Simulation summary

Calculations on C on N's site next to C on Si's site in beta-Si3N4 (P63/m) (charge +2, spin 1/2, on the N site with 3 Si at a mean 1.73 Å, about Cs symmetry, nucleus: N with 1 C at 1.36 Å and 2 Si at 1.80 to 1.86 Å, 2.4 Å from the atom with the most spin, mean of 2 alike) with DD-PBE0 on HSE06 geometries yield a ¹⁴N isotropic hyperfine coupling constant of 11.3 MHz, a ¹⁴N anisotropic hyperfine constant b (A∥ = a + 2b) of 1.25 MHz, an e²Qq/h (¹⁴N) of 2.46 MHz and a site spin magnetisation (Voronoi-cell integration) of 0.023 electrons.